Calculated properties

| crystal | space group | system | theory | mean outward shift of the defect site's first shell of neighbours [Å] | largest shift of a host atom [Å] |
|---|---|---|---|---|---|
| VNi3Se4 | P-43m | neutral Se vacancy, 32-atom cell | r²SCAN | 0.020 | 0.313 |